| Formula | Case | Method | Remark | Result |
|---|---|---|---|---|
| FePt(100) on a La$_2$Zr$_2$O$_7$(110) substrate | - | r²SCAN+rVV10 | this method failed a lab check: work of separation | work of separation per unit area 1.10 J/m2 |
| La in place of W at the interface of WSi2(110) on Si(001) | 1.12×10¹⁴ per cm² | HSE06 | another sort of site lies lower; an idealized interface; the same calculation in r2SCAN failed its lab check | relative energy E$_{rel}$ on a lattice site in the 1st atomic plane of Si (main interface site taken as zero) -1.01 eV; relative energy of the impurity substituting for W at the interface, referenced to the main interface site 0.00 eV; energy difference ΔE (W site in the bulk-like region of WSi$_2$ minus main interfacial site) 5.76 eV |